As2Te2Se (No. 166) was studied in HSE06+D3, where its calculated least direct gap equals 0.70 eV, its density equals 6.52 g/cm³ and its energy above competing phases equals -7 meV/atom.